First-principles data

When TiB2 (P6/mmm) (on the lattice of MgB2) is calculated with DFT (PBE), the density of states within about 0.2 eV of the Fermi energy is 0.140 states/eV per atom.
We ran DFT (PBEsol) on In2BP2As (I-4m2) and found that its density of states within about 0.2 eV of the Fermi energy is 0.076 states/eV per atom, its shear modulus (VRH average) is 32.32 GPa, its VRH-averaged elastic modulus E is 85.43 GPa, its single-crystal elastic constant C11 is 119.2 GPa, its single-crystal elastic constant C12 is 49.72 GPa and its single-crystal elastic constant C13 is 61.54 GPa.
When dicalcium nitride (R-3m) (biaxial ε_∥ = +0.75%, (0001) plane) is calculated with PBE+D3(BJ), the density of states within about 0.2 eV of the Fermi energy is 0.304 states/eV per atom and the average Fermi velocity is 4.546 10⁵ m/s.
We ran LAK on AlB2-type vanadium diboride and found that its density of states within about 0.2 eV of the Fermi energy is 0.371 states/eV per atom and its average Fermi velocity is 5.282 10⁵ m/s.
When Rh2SrGe2 (I4/mmm) is calculated with DFT (PBE), the density of states within about 0.2 eV of the Fermi energy is 0.316 states/eV per atom.
We ran r²SCAN+rVV10 on YSi2 (I4/mmm) and found that its density of states within about 0.2 eV of the Fermi energy is 0.316 states/eV per atom and its average Fermi velocity is 8.441 10⁵ m/s.
We ran DFT (PBE) on TiTaRu2 (P4/mmm) and found that its density of states within about 0.2 eV of the Fermi energy is 0.810 states/eV per atom and its average Fermi velocity is 3.046 10⁵ m/s.
When δ-SnAu (pressurized to 6 GPa) is calculated with PW91, the density of states within about 0.2 eV of the Fermi energy is 0.313 states/eV per atom and the average Fermi velocity is 11.64 10⁵ m/s.
We ran LDA (VWN) on Nb (Im-3m) (at 8 GPa) and found that its density of states within about 0.2 eV of the Fermi energy is 1.473 states/eV per atom and its average Fermi velocity is 5.804 10⁵ m/s.
When PtCuAl4 (I422) is calculated with DFT (PBE), the density of states within about 0.2 eV of the Fermi energy is 0.373 states/eV per atom.
We ran DFT (PBEsol) on Sn2CuPd2Au (P-3m1) and found that its density of states within about 0.2 eV of the Fermi energy is 0.267 states/eV per atom, its intraband plasma frequency ω_p (isotropic average) is 6.322 eV, its ħω_p,ab is 6.845 eV, its c-axis unscreened plasma energy is 5.120 eV, its ρ_0λ averaged over transport directions is 12.51 10⁻¹⁶ Ω m² and its in-plane ρλ product is 10.98 10⁻¹⁶ Ω m².
When ZnAg (Fd-3m) (fixed LiZn cell) is calculated with DFT (PBEsol), the density of states within about 0.2 eV of the Fermi energy is 0.228 states/eV per atom and the average Fermi velocity is 14.67 10⁵ m/s.